strontium scandate [No. 40] was studied in r2SCAN+SOC, where its calculated lowest direct bandgap equals 4.151 eV.